Simulation summary

Crystal	Symmetry	Functional	Remark	top zone-centre optical mode [cm^-1]
IrTi2	I4/mmm	rev-vdW-DF2	without LO-TO splitting	354